Computed values

MgNiGe2O6 (space group R3) by r2SCAN -> density ρ 5.58 g/cm³, energy relative to the most stable decomposition products 16 meV per atom, cohesive energy of the solid 5.05 eV atom⁻¹
monoclinic TiCu$_{2}$Te$_{3}$ (space group C2/m), gap: HSE06, wavelength: 248, period: 100, width: 30, height: 200 by Meep, on r2SCAN+rVV10 -> wire-grid polarizer extinction ratio at 248 nm 55.7 dB, wire grid polarizer transmission (248 nm) 33 %
CoPO4 (space group Cc) by HSE06, on the structure from r2SCAN+U -> ion-clamped dielectric constant from the HSE06 hybrid functional 3.14
Mn6CoOs (space group No. 65), (010) slab by r2SCAN -> surface formation energy 2.20 J/m2
trigonal CdMgSeS (space group P3m1) by r2SCAN+rVV10 -> lattice thermal conductivity along the most conductive direction at 300 K (BTE, r2SCAN) 10.08 W m⁻¹ K⁻¹, κ$_{L}$ enhancement of the isotopically pure crystal over natural abundance at 300 K in r2SCAN with van der Waals interactions 3.35 %
tetragonal SnGaAgSe$_{4}$ (space group I$\bar{4}$) by HSE06, on the structure from r2SCAN, of the electrons alone, at long wavelengths -> birefringence Δn calculated with HSE06 0.021, n (HSE06) 2.613
monoclinic HgCu$_{2}$SiTe$_{3}$S (space group Cm) by r2SCAN+rVV10 -> V/N 25.2 Å^3/atom
hexagonal GaNi$_{3}$La$_{2}$ (space group P6$_{3}$/mmc) by PBEsol -> bulk elastic modulus 89 GPa
monoclinic IrY$_{6}$Se$_{5}$ (space group C2/m) by r2SCAN -> total magnetic moment per atom 0.00 μB/atom
Ga2SbP (space group I-42d) by perturbation theory (r2SCAN) -> high-frequency dielectric constant used as input to AMSET 12.3
tetragonal Al$_{4}$RhMg$_{2}$Ge$_{2}$ (space group I4/mmm) by r2SCAN -> total magnetic moment per atom 0.00 μB/atom
Mg2HgSeS2 (space group Cmc21) by r2SCAN+rVV10 -> lattice thermal conductivity along the most conductive direction at 300 K (BTE, r2SCAN) 2.38 W m⁻¹ K⁻¹
ThAu2Si2 (space group I4/mmm) by r2SCAN -> total magnetic moment per atom 0.00 μB/atom
hexagonal AlZn$_{3}$Nb$_{2}$ (space group P6$_{3}$/mmc), spin-orbit: if heavy by r2SCAN -> r2SCAN electron-phonon resistivity at 300 K in the lowest-resistivity direction, including any SOC correction 13.98 μΩ-cm, resistivity anisotropy ρ$_{max}$/ρ$_{min}$ (r2SCAN, with any spin-orbit correction) 2.58, r2SCAN Ziman electron-phonon resistivity at 77 K, SOC-corrected where applicable 2.81 μΩ-cm, phonon-limited TCR at 300 K (r2SCAN, including any SOC correction) 0.380 % per K, electron transport relaxation time τ$_{tr}$ at 300 K (Drude model, r2SCAN, incl. any SOC correction) 18.3 fs, r²SCAN intraband plasma frequency with spin-orbit coupling correction, if any 3.36 eV
Hg2CdTe2S (space group Cmc21) by r2SCAN+rVV10 -> a-axis lattice thermal conductivity at 300 K (r2SCAN, phonon BTE) 0.40 W m⁻¹ K⁻¹, b-axis lattice thermal conductivity at 300 K from the Boltzmann transport equation with r2SCAN 0.42 W m⁻¹ K⁻¹, lattice contribution to the c-axis thermal conductivity at 300 K from Boltzmann transport theory at the r2SCAN level 0.50 W m⁻¹ K⁻¹, MFP below which phonons contribute 50% of κ$_{lat}$ at 300 K (r²SCAN, BTE) 5.9 nm, average lattice thermal conductivity κ$_{L}$ at 300 K without isotope scattering (Boltzmann transport equation, r2SCAN) 0.44 W m⁻¹ K⁻¹, four-phonon contribution to the total scattering rate of heat-carrying phonons at 300 K (BTE, r2SCAN) 41.0 %
monoclinic NbTi$_{5}$C$_{3}$(001) surface (space group C2/m) by r2SCAN+rVV10 -> surface formation energy 2.78 J/m2
Ti2In2N (space group R-3m) by r2SCAN -> shear modulus 42 GPa, modulus of elasticity in tension 112 GPa
Hf6Os7Al16 (space group Fm-3m) by r2SCAN -> shear modulus 76 GPa, modulus of elasticity in tension 200 GPa
monoclinic Sc$_{5}$Sb$_{4}$S (space group C2/m) by r2SCAN -> bulk elastic modulus 74 GPa
triclinic V$_{3}$Ti$_{2}$Li$_{3}$O$_{10}$ (space group P1) by r2SCAN+U -> shear modulus 64 GPa, modulus of elasticity in tension 158 GPa
CsCl-type AlNi by r2SCAN -> bulk elastic modulus 178 GPa; vs measured: bulk modulus 166 GPa
triclinic NiNa$_{3}$O$_{3}$ (space group P$\bar{1}$) by r2SCAN+U -> theoretical min. direct gap 1.78 eV
hexagonal GaCdEr(11$\bar{2}$0) surface (space group P$\bar{6}$2m) by r2SCAN -> surface formation energy 1.32 J/m2
orthorhombic Tm$_{2}$Te$_{3}$ (space group Fddd) by r2SCAN+rVV10 -> V/N 33.0 Å^3/atom